Computed values

Cu2B4O7 (space group I41cd), element: Cu, temperature: 600, vacancies: 0 | PET-MAD corrected by r2SCAN+U, by classical dynamics (remark: an upper limit) | log₁₀ D*_Cu (600 K, perfect crystal, value or upper limit) -7.61 log₁₀ of cm²/s | base-10 logarithm of the copper ion conductivity (or its upper limit) in the pristine crystal at 600 K from molecular dynamics using a DFT-corrected interatomic potential -2.94 S/cm
LiSc7AlN4H7F20 (space group P1) | r2SCAN meta-GGA | V/N 12 Å³ per atom
Bi2Mn4O17 (space group P-1) | r2SCAN+rVV10 | heat of formation -1.2 eV per atom
HgLi2 (space group P6/mmm) | r2SCAN meta-GGA | total magnetic moment per atom 0.0 μB/atom